Simulation summary

Compound; Case; Theory; S = 1 state energy relative to S = 0 [kJ/mol]
gaseous Sc(C13H28N3)3 (C13H28N3 has SMILES CC(C)N=C([N-]C(C)C)N(C(C)C)C(C)C); from a hypothetical P21/c polymorph, 4 formula units per primitive cell, isotypic with the Ce analogue; r2SCAN on an unrelaxed geometry taken from a crystal; 267